According to r2SCAN meta-GGA, the 193Ir Mössbauer spectrum of Ra2ZnIrO6 (Fm-3m) has an isomer shift (IS) at the Ir site relative to Ir metal of 0.52 mm/s. At the r2SCAN meta-GGA level, the 193Ir Mössbauer spectrum of AlIrNiY₂ (Imm2, no. 44) shows an isomer shift (IS) at the Ir site relative to Ir metal of 1.67 mm/s. At the r2SCAN+rVV10 level, the 193Ir Mössbauer spectrum of IrBaB (P4/nmm, no. 129) shows an isomer shift (IS) at the Ir site relative to Ir metal of 0.35 mm/s. At the r2SCAN meta-GGA level, the 193Ir Mössbauer spectrum of IrMnMg₂O₆ (R3, no. 146) shows an isomer shift (IS) at the Ir site relative to Ir metal of -0.66 mm/s.